Calculated properties

MACE-MPA-0 (machine-learned potential) run on Ta₂Pt₂S₆TeSe, two-dimensional structure finished: enthalpy of mixing from the two-dimensional end members TaPtS₃Se and TaPtS₃Te of the same structure type = 3.618 meV/atom